Simulation summary

Q: What does PBE give for ordered Ge$_{0.2}$Si$_{0.8}$ (R3m) (-0.75% (0001) biaxial strain)?
A: The hole mass (harmonic mean over directions) is 0.195 m_e.

Q: What does PBE give for wittichenite (Cu$_{3}$BiS$_{3}$) (-3.6% (100) biaxial strain)?
A: The hole mass (harmonic mean over directions) is 0.658 m_e, the energy relative to the unstrained cell is 9.350 meV/atom and the mean in-plane stress, positive in tension is -2.061 GPa.